With r2SCAN, we obtain for Ti6ZnIn in P4/mmm an imaginary part of the dielectric constant due to interband transitions at 3 eV of 14 and an imaginary part of the dielectric constant due to interband transitions at 5 eV of 7.0. With r2SCAN, we obtain for CuZn5 in Cm an imaginary part of the dielectric constant due to interband transitions at 0.5 eV of 45, an imaginary part of the dielectric constant due to interband transitions at 0.75 eV of 13, an imaginary part of the dielectric constant due to interband transitions at 1 eV of 5.9, an imaginary part of the dielectric constant due to interband transitions at 1.25 eV of 5.8, an imaginary part of the dielectric constant due to interband transitions at 1.5 eV of 14 and an imaginary part of the dielectric constant due to interband transitions at 2 eV of 42. With r²SCAN+rVV10, we obtain for Ba4Sb3 in I-43d an imaginary part of the dielectric constant due to interband transitions at 0.5 eV of 17, an imaginary part of the dielectric constant due to interband transitions at 0.75 eV of 12, an imaginary part of the dielectric constant due to interband transitions at 1 eV of 4.5, an imaginary part of the dielectric constant due to interband transitions at 1.25 eV of 1.2, an imaginary part of the dielectric constant due to interband transitions at 1.5 eV of 0.45 and an imaginary part of the dielectric constant due to interband transitions at 2 eV of 6.5. Calculations on Mg2PtSi2 in P4/mbm with r2SCAN yield an imaginary part of the dielectric constant due to interband transitions at 3 eV of 17 and an imaginary part of the dielectric constant due to interband transitions at 5 eV of 9.0. With r2SCAN, we obtain for Ti4NbMn in C2/m an imaginary part of the dielectric constant due to interband transitions at 3 eV of 19 and an imaginary part of the dielectric constant due to interband transitions at 5 eV of 9.8. With r2SCAN, we obtain for Zn3In5 in Cmmm an imaginary part of the dielectric constant due to interband transitions at 3 eV of 3.8 and an imaginary part of the dielectric constant due to interband transitions at 5 eV of 0.80. With r2SCAN, we obtain for ScNbMo14 in Cmmm an imaginary part of the dielectric constant due to interband transitions at 3 eV of 23 and an imaginary part of the dielectric constant due to interband transitions at 5 eV of 17. With r2SCAN, we obtain for VCr4Al in F-43m an imaginary part of the dielectric constant due to interband transitions at 3 eV of 22 and an imaginary part of the dielectric constant due to interband transitions at 5 eV of 10. With r2SCAN, we obtain for Zr2PTe in R3m an imaginary part of the dielectric constant due to interband transitions at 0.5 eV of 19, an imaginary part of the dielectric constant due to interband transitions at 0.75 eV of 29, an imaginary part of the dielectric constant due to interband transitions at 1 eV of 29, an imaginary part of the dielectric constant due to interband transitions at 1.25 eV of 17, an imaginary part of the dielectric constant due to interband transitions at 1.5 eV of 17 and an imaginary part of the dielectric constant due to interband transitions at 2 eV of 12. With r2SCAN, we obtain for Ag2Zn in P-62m an imaginary part of the dielectric constant due to interband transitions at 0.5 eV of 62, an imaginary part of the dielectric constant due to interband transitions at 0.75 eV of 46, an imaginary part of the dielectric constant due to interband transitions at 1 eV of 29, an imaginary part of the dielectric constant due to interband transitions at 1.25 eV of 17, an imaginary part of the dielectric constant due to interband transitions at 1.5 eV of 15 and an imaginary part of the dielectric constant due to interband transitions at 2 eV of 17. Calculations on LaNi4Pt in Cmmm with r2SCAN yield an imaginary part of the dielectric constant due to interband transitions at 0.5 eV of 61, an imaginary part of the dielectric constant due to interband transitions at 0.75 eV of 41, an imaginary part of the dielectric constant due to interband transitions at 1 eV of 40, an imaginary part of the dielectric constant due to interband transitions at 1.25 eV of 36, an imaginary part of the dielectric constant due to interband transitions at 1.5 eV of 32 and an imaginary part of the dielectric constant due to interband transitions at 2 eV of 23. Calculations on Sr3Au2P4 in C2/m with r2SCAN yield an imaginary part of the dielectric constant due to interband transitions at 0.5 eV of 29, an imaginary part of the dielectric constant due to interband transitions at 0.75 eV of 13, an imaginary part of the dielectric constant due to interband transitions at 1 eV of 8.2, an imaginary part of the dielectric constant due to interband transitions at 1.25 eV of 7.8, an imaginary part of the dielectric constant due to interband transitions at 1.5 eV of 8.9 and an imaginary part of the dielectric constant due to interband transitions at 2 eV of 13. Calculations on Sc4HfSb5 in Immm with r²SCAN+rVV10 yield an imaginary part of the dielectric constant due to interband transitions at 0.5 eV of 18, an imaginary part of the dielectric constant due to interband transitions at 0.75 eV of 11, an imaginary part of the dielectric constant due to interband transitions at 1 eV of 11, an imaginary part of the dielectric constant due to interband transitions at 1.25 eV of 11, an imaginary part of the dielectric constant due to interband transitions at 1.5 eV of 12 and an imaginary part of the dielectric constant due to interband transitions at 2 eV of 15. Calculations on In2AlSe4 in I-42m with r²SCAN+rVV10 yield an imaginary part of the dielectric constant due to interband transitions at 0.5 eV of 1.7, an imaginary part of the dielectric constant due to interband transitions at 0.75 eV of 1.3, an imaginary part of the dielectric constant due to interband transitions at 1 eV of 1.3, an imaginary part of the dielectric constant due to interband transitions at 1.25 eV of 0.86, an imaginary part of the dielectric constant due to interband transitions at 1.5 eV of 0.47 and an imaginary part of the dielectric constant due to interband transitions at 2 eV of 1.4. Calculations on Ni5GeSb in P4/mmm with r2SCAN yield an imaginary part of the dielectric constant due to interband transitions at 0.5 eV of 46, an imaginary part of the dielectric constant due to interband transitions at 0.75 eV of 69, an imaginary part of the dielectric constant due to interband transitions at 1 eV of 52, an imaginary part of the dielectric constant due to interband transitions at 1.25 eV of 34, an imaginary part of the dielectric constant due to interband transitions at 1.5 eV of 28 and an imaginary part of the dielectric constant due to interband transitions at 2 eV of 18. With r2SCAN, we obtain for Hf7Co2Bi2 in Imm2 an imaginary part of the dielectric constant due to interband transitions at 3 eV of 16 and an imaginary part of the dielectric constant due to interband transitions at 5 eV of 11. With r2SCAN, we obtain for Sr2NiRh3Sb4 in P-4m2 an imaginary part of the dielectric constant due to interband transitions at 3 eV of 5.7 and an imaginary part of the dielectric constant due to interband transitions at 5 eV of 7.8. Calculations on Ti2AuB2 in Cmmm with r2SCAN yield an imaginary part of the dielectric constant due to interband transitions at 0.5 eV of 45, an imaginary part of the dielectric constant due to interband transitions at 0.75 eV of 27, an imaginary part of the dielectric constant due to interband transitions at 1 eV of 23, an imaginary part of the dielectric constant due to interband transitions at 1.25 eV of 21, an imaginary part of the dielectric constant due to interband transitions at 1.5 eV of 18 and an imaginary part of the dielectric constant due to interband transitions at 2 eV of 19. Calculations on Pd3Cu2Au2 in C2/m with r2SCAN yield an imaginary part of the dielectric constant due to interband transitions at 0.5 eV of 55, an imaginary part of the dielectric constant due to interband transitions at 0.75 eV of 46, an imaginary part of the dielectric constant due to interband transitions at 1 eV of 38, an imaginary part of the dielectric constant due to interband transitions at 1.25 eV of 29, an imaginary part of the dielectric constant due to interband transitions at 1.5 eV of 24 and an imaginary part of the dielectric constant due to interband transitions at 2 eV of 16. With r2SCAN, we obtain for TiFeAl2 in F-43m an imaginary part of the dielectric constant due to interband transitions at 3 eV of 19 and an imaginary part of the dielectric constant due to interband transitions at 5 eV of 11. Calculations on MgCuAgZn in F-43m with r2SCAN yield an imaginary part of the dielectric constant due to interband transitions at 0.5 eV of 47, an imaginary part of the dielectric constant due to interband transitions at 0.75 eV of 9.5, an imaginary part of the dielectric constant due to interband transitions at 1 eV of 3.5, an imaginary part of the dielectric constant due to interband transitions at 1.25 eV of 1.7, an imaginary part of the dielectric constant due to interband transitions at 1.5 eV of 0.96 and an imaginary part of the dielectric constant due to interband transitions at 2 eV of 2.4. With r2SCAN, we obtain for BaRu2Ga2B in P4/mmm an imaginary part of the dielectric constant due to interband transitions at 3 eV of 11 and an imaginary part of the dielectric constant due to interband transitions at 5 eV of 6.8. Calculations on ZrTiSe in P4/nmm with r2SCAN yield an imaginary part of the dielectric constant due to interband transitions at 3 eV of 12 and an imaginary part of the dielectric constant due to interband transitions at 5 eV of 8.6. With r2SCAN, we obtain for Hf2C in R-3m an imaginary part of the dielectric constant due to interband transitions at 3 eV of 8.2 and an imaginary part of the dielectric constant due to interband transitions at 5 eV of 8.0.